Simulation summary

We ran HSE06 on r2SCAN geometries on the recoil ejection of HfF4 from the surface of monoclinic HfO₂(1̄11), initially bare, with O replaced by 2 F at 5.3 per nm² (kick along the outward normal to the group HfF4 as a whole with ligands that it shared with its neighbours, which has 3 Hf-O, 1 Hf-F and 4 F-Hf bonds to the surface and whose Hf lies 1.86 Å below the highest atom, 1.31 nm² cell at 0 K) (remark: not checked against measurements) and found that its frozen-atom removal energy (to take neutral HfF4 far away with every atom frozen) is 15.62 eV.
We ran PBEsol on r2SCAN geometries on the recoil ejection of CuH from the surface of clean Cu(111) surface after addition of 1.5 H/nm² (kick along the outward normal to the group CuH as a whole with ligands that it shared with its neighbours, which has 9 Cu-Cu and 2 H-Cu bonds to the surface and whose Cu lies 0.96 Å below the highest atom, 0.66 nm² cell at 0 K) (remark: the same calculation in r2SCAN missed its lab check on differences between elements' cohesive energies) and found that its frozen-atom removal energy (to take neutral CuH far away with every atom frozen) is 5.00 eV.
We ran PBEsol on r2SCAN geometries on the recoil ejection of InF from the surface of HF-dosed clean amorphous InGaZnO₄, 7.7 HF/nm² (kick along the outward normal to the group InF as a whole, which has 3 In-O and 2 In-F bonds to the surface and whose In lies 1.80 Å below the highest atom, 1.16 nm² cell at 0 K) (remark: not checked against measurements; a learned potential made the glass) and found that its frozen-atom removal energy (to take neutral InF far away with every atom frozen) is 8.83 eV.
When the recoil ejection of Cl from the surface of initially bare α-Al2O3(0001), then modified (added HCl: 0.7 per nm²) (kick along the outward normal to the Cl atom, which has 1 Cl-Al bond to the surface and is outermost, 1.37 nm² cell at 0 K) is calculated with RPBE on r2SCAN geometries (remark: not checked against measurements), the frozen-atom removal energy (to take neutral Cl far away with every atom frozen) is 5.28 eV.
When the recoil ejection of Br from the surface of clean Ge(100)-p(2×2) buckled-dimer surface after addition of 4.7 HBr per nm² (kick along the outward normal to the Br atom, which has 1 Br-Ge bond to the surface and is outermost, 1.28 nm² cell at 0 K) is calculated with HSE06 on r2SCAN geometries (remark: the same calculation in r2SCAN missed its lab check on differences between elements' cohesive energies), the frozen-atom removal energy (to take neutral Br far away with every atom frozen) is 3.23 eV.
When the recoil ejection of H from the surface of H-Si(100)(2×1) with one Si-H bond on each dimer atom (kick 50° from the outward normal at a random open azimuth to the H atom, which has 1 H-Si bond to the surface and is outermost, 1.18 nm² cell at 0 K) is calculated with r2SCAN+rVV10 on r2SCAN geometries (remark: the same calculation in r2SCAN missed its lab check on differences between elements' cohesive energies), the frozen-atom removal energy (to take neutral H far away with every atom frozen) is 3.52 eV.
When the recoil ejection of HCl from the surface of low-cristobalite SiO₂(101) with 4.9 single silanol groups per nm², then 4.9 HCl per nm² added (kick along the outward normal to the group HCl as a whole, which has no covalent bonds to the surface and whose H lies 0.34 Å below the highest atom, 1.63 nm² cell at 0 K) is calculated with HSE06 on r2SCAN geometries (remark: not checked against measurements), the frozen-atom removal energy (to take neutral HCl far away with every atom frozen) is 0.53 eV.
When the recoil ejection of SiO2 from the surface of Si₀.₅Ge₀.₅(100) (2×1), H-capped on every dimer atom, with 3.3 nm⁻² of extra O added (kick along the outward normal to the group SiO2 as a whole with ligands that it shared with its neighbours, which has 1 Si-Ge, 1 Si-O and 2 O-Si bonds to the surface and whose Si lies 2.69 Å below the highest atom, 1.22 nm² cell at 0 K) is calculated with RPBE on r2SCAN geometries (remark: not checked against measurements), the frozen-atom removal energy (to take neutral SiO2 far away with every atom frozen) is 11.10 eV.
We ran PBEsol on r2SCAN geometries on the recoil ejection of N from the surface of initially bare Mo(110), then modified (added N: 14.3 per nm²) (kick along the outward normal to the N atom, which has 2 N-Mo bonds to the surface and is outermost, 0.84 nm² cell at 0 K) (remark: the same calculation in r2SCAN missed its lab check on differences between elements' cohesive energies) and found that its frozen-atom removal energy (to take neutral N far away with every atom frozen) is 7.61 eV.
We ran PBEsol on r2SCAN geometries on the recoil ejection of TiCl from the surface of pristine TiN(100) after an uptake of 8.4 Cl atoms nm⁻² (kick along the outward normal to the group TiCl as a whole, which has 5 Ti-N bonds to the surface and whose Ti lies 2.21 Å below the highest atom, 0.71 nm² cell at 0 K) (remark: not checked against measurements) and found that its frozen-atom removal energy (to take neutral TiCl far away with every atom frozen) is 8.99 eV.
When the recoil ejection of Ru from the surface of initially bare Ru(0001), then modified (added O: 4.0 per nm²) (kick along the outward normal to the Ru atom, which has 9 Ru-Ru and 1 Ru-O bonds to the surface and lies 1.13 Å below the highest atom, 0.76 nm² cell at 0 K) is calculated with r²SCAN (remark: this method missed its lab check on differences between elements' cohesive energies), the frozen-atom removal energy (to take neutral Ru far away with every atom frozen) is 8.68 eV.
When the recoil ejection of N from the surface of GaN(0001) with three of every four top Ga atoms bonded to OH and the fourth to H₂O (kick along the outward normal to the N atom, which has 4 N-Ga bonds to the surface and lies 2.95 Å below the highest atom, 1.05 nm² cell at 0 K) is calculated with r2SCAN+rVV10 on r2SCAN geometries (remark: not checked against measurements), the frozen-atom removal energy (to take neutral N far away with every atom frozen) is 9.08 eV.